Computed values

amorphous InGaZnO4 of low density (4.75 g/cm³), Ga atom (bonded to 4 O; 3.82 Å from the defect) at an O vacancy (charge +2; the missing O was bonded to 1 In, 1 Ga and 2 Zn; nearest metals Zn at 1.9 Å, Ga at 2.2 Å, In at 2.6 Å, Zn at 2.7 Å and Zn at 3.0 Å) / DFT (r2SCAN) (remark: not checked against measurements; a learned potential made the glass; includes a lasting rearrangement of the glass; without the cell's charged background, about 0.2 eV higher per unit of positive charge; with the core hole its sign may differ) / ΔE_B(Ga 1s, initial state) with respect to the pristine-film Ga average: -0.21 eV / initial-state contribution to the Ga 1s binding energy shift, referenced to the same atom with no defect present: 0.07 eV